Computed values

| Formula | Symmetry | Case | Theory | Remark | Ionization energy [eV] |
|---|---|---|---|---|---|
| In₃P₂As(101̄0) surface | P6₃mc | thickness t = 10.9 Å | r²SCAN | - | 5.19 |
| NaSO4 | P-1 | (001) surface, 5.8 Å film | GGA-PBEsol | - | 7.18 |
| Sc2S2Te | Immm | (010) surface, 12.6 Å film | DFT-LDA | - | 5.65 |
| YInGaN₃(100) surface | P2₁ | thickness t = 10.6 Å | HSE | - | 6.32 |
| InGa4P5 | R3m | (11-20) surface, 7.8 Å film | r²SCAN | - | 5.57 |
| AsO₂ | - | oxygen-site phosphorus (P_{O}) (site 1 of 3) in a sheet, on 1 of 16 sublattice sites | HSE | doubtful | 8.16 |
| Hg₄ZnSe₄Te(010) surface | Imm2 | thickness t = 8.7 Å | GGA-PBEsol | - | 5.09 |
| ordered Mg₀.₅Zn₀.₅S(001) surface | Pnma | thickness t = 13.7 Å | HISS | - | 6.74 |
| Cs₂K₂HgSb₂(112̄0) surface | R3̄m | thickness t = 9.1 Å | r²SCAN | - | 2.87 |
| MgCdO2 | Pmmn | (010) surface, 9.0 Å film | HSE | - | 5.73 |
| HgGeSb₂(110) surface | I4̄2d | thickness t = 11.2 Å | GGA-PBEsol | - | 4.45 |
| LiCNS(010) surface | Pnma | thickness t = 3.6 Å | r²SCAN+D3(BJ)-ATM | - | 6.80 |